Calculated properties

| Formula | Symmetry | System | Functional | Remark | Result |
|---|---|---|---|---|---|
| monoclinic HfO2 | - | point defect Ag(i), spin-1/2 center with charge 0 and roughly C1 symmetry | r2SCAN on HSE06 geometries | this charge is never the stable one | total net spin on silver atoms 0.21 electrons; total net spin on hafnium atoms 0.39 electrons; total net spin on oxygen atoms 0.40 electrons |
| ordered Hf0.5Zr0.5O2 | Pc | point defect Ag(Hf), spin-1/2 center of approximate C1 symmetry in the -2 charge state, polar o-phase, Hf and Zr ordered on alternate (001) planes | r2SCAN on HSE06 geometries | - | total net spin on silver atoms 0.48 electrons; total net spin on hafnium atoms 0.01 electrons; total net spin on oxygen atoms 0.51 electrons; total net spin on zirconium atoms 0.00 electrons |